Formula	Symmetry	Theory	Remark	ΔE_f [eV atom⁻¹]
cubic BaCuAs	P2_13	hybrid DFT (HSE06)	-	-0.86
monoclinic MoReS3Se	Cm	optB88-vdW	doubtful: it includes the strain energy of another functional's geometry	-0.69
monoclinic Pb3CdSnTe5	Cm	DFT (r2SCAN)	-	-0.44
HfVSe3Te	Pm	rev-vdW-DF2	doubtful: the cell isn't fully relaxed	-0.87
Ca3Mg2In2	Immm	BLYP	-	-0.36
AlIn3Br12	C2	PET-OMat-S+D3(BJ) (machine-learned potential)	-	-1.19
tetragonal Ti2NbSi2	P4/mbm	DFT (PBEsol)	-	-0.83
tetragonal ordered InP0.4As0.6	I-4m2	hybrid DFT (HSE06)	-	-0.34
Fe3Sn	P63/mmc	hybrid DFT (HSE06)	doubtful: it includes the strain energy of another functional's geometry	0.07
tetragonal Ir10NiPd	I4/mmm	PET-OMat-S (machine-learned potential)	-	0.04
Ir3Cu2	R-3m	optB88-vdW	doubtful: it includes the strain energy of another functional's geometry	0.10
rhombohedral Co3Ni	R-3m	DFT (PBEsol)	-	0.01